DFT results

Within PBEsol, ScInAlN3 in P3m1 is found to have a wavenumber of the lowest-lying optical phonon at the Brillouin zone centre (negative if imaginary) of 131.1 cm-1, a mean clamped-ion dielectric constant of 8.187, a directionally averaged long-wavelength refractive index of 2.861 and a linear birefringence (e-ray index minus o-ray index) of -0.011.
ScInAl2N4 in R-3m was studied in PBE, where its wavenumber of the lowest-lying optical phonon at the Brillouin zone centre (negative if imaginary) equals 111.5 cm-1, its mean clamped-ion dielectric constant equals 7.736, its directionally averaged long-wavelength refractive index equals 2.781 and its linear birefringence (e-ray index minus o-ray index) equals 0.040.
Within PBE, MnTiAsSb in P3m1 is found to have a wavenumber of the lowest-lying optical phonon at the Brillouin zone centre (negative if imaginary) of 145.7 cm-1.
Within SevenNet-l3i5 (machine-learned potential), TiSiO4 in Pmn21 is found to have a wavenumber of the lowest-lying optical phonon at the Brillouin zone centre (negative if imaginary) of 129.2 cm-1.
Pb3S2Se in Imm2 was studied in PET-OMAD-S (machine-learned potential) (remark: doubtful), where its wavenumber of the lowest-lying optical phonon at the Brillouin zone centre (negative if imaginary) equals 24.70 cm-1.
Within MACE-MPA-0 (machine-learned potential), PtBi2 in I4/mmm is found to have a wavenumber of the lowest-lying optical phonon at the Brillouin zone centre (negative if imaginary) of 32.70 cm-1.
Within PET-OMat-S (machine-learned potential), Ti3MoN2 in Imm2 is found to have a wavenumber of the lowest-lying optical phonon at the Brillouin zone centre (negative if imaginary) of 158.7 cm-1.
Within PBE, MgNiF4 in Cmmm (remark: doubtful) is found to have a wavenumber of the lowest-lying optical phonon at the Brillouin zone centre (negative if imaginary) of 80.79 cm-1.
Within PET-OMat-S (machine-learned potential), TiMo2 in P21/m is found to have a wavenumber of the lowest-lying optical phonon at the Brillouin zone centre (negative if imaginary) of 126.5 cm-1.
Sc2InAlN4 in C2/m was studied in PET-OMAD-S (machine-learned potential), where its wavenumber of the lowest-lying optical phonon at the Brillouin zone centre (negative if imaginary) equals 158.5 cm-1.
ScTaB2 in Pmn21 was studied in PET-OMAD-S (machine-learned potential), where its wavenumber of the lowest-lying optical phonon at the Brillouin zone centre (negative if imaginary) equals 145.0 cm-1.
Ga2AlAs2Sb in I-4m2 was studied in PBE, where its wavenumber of the lowest-lying optical phonon at the Brillouin zone centre (negative if imaginary) equals 58.06 cm-1.
Hg2ZnSeTe2 in Imm2 was studied in PET-MAD-S 1.6 (machine-learned potential), where its wavenumber of the lowest-lying optical phonon at the Brillouin zone centre (negative if imaginary) equals 19.76 cm-1.
Ag2PAs2Br in Pmn21 was studied in PET-OMat-S (machine-learned potential), where its wavenumber of the lowest-lying optical phonon at the Brillouin zone centre (negative if imaginary) equals 24.50 cm-1.
Within PET-OMat-S (machine-learned potential), PtNiGeSi in Pmm2 is found to have a wavenumber of the lowest-lying optical phonon at the Brillouin zone centre (negative if imaginary) of 114.5 cm-1.
SnGeS4 in P2/m was studied in PET-MAD-S 1.6+D3(BJ) (machine-learned potential), where its wavenumber of the lowest-lying optical phonon at the Brillouin zone centre (negative if imaginary) equals 89.50 cm-1.
Within SevenNet-0 (machine-learned potential), CoNiGeSi in P21/m is found to have a wavenumber of the lowest-lying optical phonon at the Brillouin zone centre (negative if imaginary) of 98.05 cm-1.
Co3Ag in Pmmn was studied in PET-OMat-S (machine-learned potential), where its wavenumber of the lowest-lying optical phonon at the Brillouin zone centre (negative if imaginary) equals 83.06 cm-1.
Within PET-OMat-S (machine-learned potential), HfTi2N3 in P-3m1 is found to have a wavenumber of the lowest-lying optical phonon at the Brillouin zone centre (negative if imaginary) of 127.2 cm-1.
Within SevenNet-l3i5+D3(BJ) (machine-learned potential), ZnGeN2 in R3m is found to have a wavenumber of the lowest-lying optical phonon at the Brillouin zone centre (negative if imaginary) of 119.1 cm-1.
Within PET-OMAD-S (machine-learned potential), MoB2 in P63/mmc is found to have a wavenumber of the lowest-lying optical phonon at the Brillouin zone centre (negative if imaginary) of 179.8 cm-1.
Within PET-OMat-S (machine-learned potential), InGaAlN3 in P3m1 is found to have a wavenumber of the lowest-lying optical phonon at the Brillouin zone centre (negative if imaginary) of 96.44 cm-1.
Ge2NPO in Cc was studied in MACE-MPA-0 (machine-learned potential), where its wavenumber of the lowest-lying optical phonon at the Brillouin zone centre (negative if imaginary) equals 88.18 cm-1.
Within EAM (force field), PdNi in C2/m is found to have a wavenumber of the lowest-lying optical phonon at the Brillouin zone centre (negative if imaginary) of 85.80 cm-1.